Computed values

At the DFT-HSE06 level, Cl₃Cs₂Cu (space group C2/c) shows a calculated band gap Eg of 4.35 eV.
At the DFT-r2SCAN level, Ga₂Si₅Y₄ (space group P2/m) shows an E_f of -0.71 eV per atom.
At the DFT-r2SCAN level, Y2NiGaGe5 (space group Amm2) shows a ρ × λ (worst axis) of 74.0 ×10⁻¹⁶ Ω m².
According to r2SCAN+U shifted to the HSE06 gap, GaMoO₆W (space group Pc) has a calculated energy difference ΔE (absorption onset minus band gap) of 0.10 eV, a photon energy at which the direct absorption coefficient reaches 10 μm⁻¹ of 2.48 eV, an α_dir(589 nm) of 0.45 per μm and an ideal solar cell efficiency for a 0.5 μm thick absorber with direct absorption only of 24.6 %.
According to DFT-r2SCAN, DyFO₄S (space group Pnma) has a mean atomic volume of 13.1 Å³ per atom.
At the DFT-r2SCAN level, LaNiPdSbSn (space group P4/nmm) shows a magnitude of CQ(Ni) of 1.82 MHz, a highest ν_NQR(Ni) of 0.908 MHz, an EFG Vzz (Pd) of -2.55 ×10²¹ V/m², an electric field gradient asymmetry η at the palladium nucleus of 0.00, a magnitude of CQ(Pd) of 40.6 MHz and a highest ν_NQR(Pd) of 12.2 MHz.
At the r2SCAN+rVV10 level, Rb₃SmTb₂Te₆ (space group C2/m) shows an E_f of -1.66 eV per atom.
According to r2SCAN+rVV10, H₈KN₃ (space group C222₁) has a shear modulus of 9.9 GPa, an elastic modulus (E) of 25.0 GPa, a ν of 0.26, a crystal density of 1.39 g cm⁻³, an inverse volume compressibility of 17.0 GPa and an A^U of 0.32.